Crystal; Space group; Case; Theory; Remark; Result; expt.
monoclinic WMo2S14; No. 5; -; HSE06+D3; -; atomic volume 22.5 A^3/atom; -
cubic Sr4Zn3Si20; No. 223; (110) surface; DFT (r2SCAN); -; work function 3.84 eV; -
Ta2B; I4/m; -; DFT (r2SCAN); -; "D_calc 15.20 g cm⁻³; formation energy with respect to competing phases 24 meV per atom; crystal binding energy relative to isolated atoms 7.96 eV per atom; total DOS at the Fermi energy 0.45 per eV per atom"; Ta2B (tetragonal, I4/mcm): density 15.2 g/cm³
orthorhombic Ti2Nb2N3; No. 51; -; DFT (r2SCAN); -; formation energy per atom -1.49 eV per atom; -
hexagonal Ta4Fe3; No. 191; -; DFT (r2SCAN); -; "maximum local magnetic moment 2.09 μB; volume magnetization μ0M 0.54 T; magnitude of the spin polarization at the Fermi level 23 %; ferromagnetic stabilization energy relative to the lowest competing magnetic order 11 meV per magnetic atom"; -
cubic Sc2MnRh; No. 225; (111) surface; DFT (r2SCAN); -; surface energy per unit area 1.40 J/m2; -
cubic CoPtHg8; No. 221; (110) surface; RPBE; -; DFT-RPBE adsorption energy Ead of molecularly adsorbed O2 -1.30 eV; -
Ru2ZnSn; P63/mmc; (11-20) surface; DFT (r2SCAN); on (11−20), with the saddle 0.06 eV below the gas; DFT-r2SCAN reaction barrier for H2O dissociation starting from the free molecule and clean surface 0.00 eV; -
tetragonal TbCrSi; No. 129; -; DFT (r2SCAN); 4f moments left out; "maximum local magnetic moment 3.25 μB; volume magnetization μ0M 0.00 T; magnitude of the spin polarization at the Fermi level 0.00 %; ferromagnetic stabilization energy relative to the lowest competing magnetic order -310 meV per magnetic atom"; -
triclinic BeSi4O9; No. 2; start: r²SCAN; GW (G0W0@r2SCAN); -; calculated bandgap energy 9.53 eV; -
orthorhombic Mg2ZrV2O6; No. 62; -; r2SCAN+U; -; calculated bandgap energy 2.41 eV; -
triclinic Cu2Ti3O7; No. 2; -; hybrid DFT (HSE06); -; calculated smallest direct gap 2.32 eV; -
MnNi12Ga2Sb; I4/mmm; (111) surface; DFT (r2SCAN); -; surface energy per unit area 1.76 J/m2; -
orthorhombic HfZnSi; No. 62; (013) surface; DFT (r2SCAN); -; surface energy per unit area 1.51 J/m2; -
orthorhombic Y2RuIr; No. 51; -; DFT (r2SCAN); -; "shear elastic modulus 33 GPa; elastic modulus (E) 89 GPa"; -
orthorhombic HgZnGa3As3Se2; No. 29; -; r2SCAN+rVV10; -; net spin moment 0.00 μB per atom; -
orthorhombic NiCu2Au5; No. 55; (201) surface, no spin; DFT (r2SCAN); -; work function 5.10 eV; -
cubic Cs2HgRu(CN)6; No. 225; (110) surface; DFT (r2SCAN); -; surface energy per unit area 0.34 J/m2; -
CuMgZn10S11Cl; Pmc21; -; r2SCAN+rVV10; -; formation energy per atom -1.00 eV per atom; -
Li2Ca9PbNi4Si8O32; P1; -; hybrid DFT (HSE06); -; calculated bandgap energy 2.65 eV; -
pseudowollastonite-type SrSiO3; -; -; DFT (r2SCAN); -; "hole polaron level depth (ε_pol − E_VBM) 2.38 eV; self-trapping energy EST of a hole 0.90 eV"; -
Mg8ThSi7F48; R-3; -; DFT (r2SCAN); -; formation energy per atom -3.66 eV per atom; -
tetragonal PdAlO4; No. 109; (100) surface, slab: large; DFT (r2SCAN); -; F adsorption energy (r2SCAN) 1.05 eV; -
monoclinic Ba2GeTe4; No. 11; -; hybrid DFT (HSE06); -; "calculated smallest direct gap 1.16 eV; calculated fundamental gap including spin–orbit effects 0.95 eV"; -
tetragonal Mg27Cd8SnTe36; No. 115; -; HSEsol; -; calculated bandgap energy 1.51 eV; -
orthorhombic NdRhO3; No. 62; -; hybrid DFT (HSE06); 4f levels left out; "calculated smallest direct gap 2.68 eV; calculated fundamental gap including spin–orbit effects 2.64 eV"; -
triclinic Lu11AgTa4O28; No. 1; no spin; r2SCANh; -; calculated bandgap energy 1.92 eV; -
tetragonal Li6CaTe4; No. 137; -; hybrid DFT (HSE06); -; calculated bandgap energy 3.38 eV; -
PbSb2O6-type CaSb2O6; -; (2-1-12) surface; DFT (r2SCAN); -; surface energy per unit area 1.16 J/m2; -
Y2Hf3N6; C2/m; -; DFT (r2SCAN); -; atomic volume 13.6 A^3/atom; -
rhombohedral PdPt4; No. 166; -; DFT (r2SCAN); -; formation energy per atom -0.01 eV per atom; -
Na4CaWN4; Cm; -; DFT (r2SCAN); -; bulk modulus 56 GPa; -